- CaBe2Ge2-type LaNi₂As₂, (112) slab: r²SCAN (remark: on (112), with the saddle 0.01 eV below the gas) barrier to splitting gaseous CO2 in r2SCAN 0.00 eV
- Cu-Zr-Sn compound Cu₂ZrSn in P6₃/mmc, (112̄0) slab: r²SCAN (remark: on (11−20), with the saddle 1.09 eV below the gas) barrier to splitting gaseous CO2 in r2SCAN 0.00 eV